Simulation summary

formula; symmetry; case; method; remark; surface energy per unit area [J/m^2]
tetragonal HfZrGa2(100) surface; I-4m2, tetragonal; 9.6 Å thin film; MACE-MPA-0 (machine-learned potential); -; 1.83
La3N2S; P-3m1; (11-20) surface, 7.6 Å film; vdW-DF3-opt1; doubtful: it includes the strain energy of another functional's geometry; 1.26
tetragonal V7Ru(100) surface; I4/mmm, tetragonal; 8.4 Å thin film; r2SCAN; -; 2.82
TiNbPdZn; P4mm; (110) surface, 4.0 Å film; vdW-DF-cx; doubtful: it includes the strain energy of another functional's geometry; 2.17